SiGe [Fmmm], -1.5% biaxial strain in the (001) plane; PET-OMAD-S (machine-learned potential); energy relative to the unstrained cell 4.356 meV/atom; mean in-plane stress, positive in tension -2.101 GPa
ordered Ti₀.₅Hf₀.₅VN₂ [P3m1]; r2SCAN; formation energy -1.45 eV/atom
Pb4S3Se [Pmmn]; HSE06; calculated smallest direct gap 1.823 eV
Ag2AsOF5 [Imm2]; SevenNet-l3i5 (machine-learned potential) (remark: without LO-TO splitting); highest zone-center phonon 755 cm-1